Calculations on the (010) surface of Cs4RhO4 in C2/m (13.2 Å film) with HSE06 yield a surface energy of 0.39 J/m².